Simulation summary

crystal & space group & theory & result \\
\hline
Co3Cd2 & #123 & PBEsol & formation energy per atom 0.33 eV per atom \\
LaC2 & C2/m & r2SCAN+SOC & density of states within about 0.2 eV of the Fermi energy 0.132 states/eV per atom \\